First-principles data

fluorite-type Ga2Pt [Fm-3m, cubic], +1.12% shear, axes [110] and [001] by DFT-PBEsol -> average nearest-neighbor distance ⟨dNN⟩ 2.560 Å, shortest Pt nearest-neighbour distance 2.560 Å, longest Pt bond length in the first coordination shell 2.567 Å
anti-CdI2-type Ag2O, in the unit cell of Ag2F by DFT-PBEsol -> average nearest-neighbor distance ⟨dNN⟩ 2.354 Å, mean O-site bond distance (CN = 6) 2.354 Å